Computed values

According to DD-PBE0 on HSE06 geometries, the Pd_{Mg} defect in cubic MgO (Fm-3m) (charge +1, spin 1/2, about D4h symmetry) has a total magnesium spin population of 0.01 electrons, a total oxygen spin population of 0.36 electrons and a total palladium spin population of 0.63 electrons.